Computed values

Ba6PdN (C2/m), neutral Ba vacancy (14-fold site), 32-atom cell by SG4 → density of states within about 0.4 eV of the Fermi energy 1.043 states/eV per atom
BaAuAl6 (P4/mmm) by DFT-r2SCAN → density of states within about 0.4 eV of the Fermi energy 0.243 states/eV per atom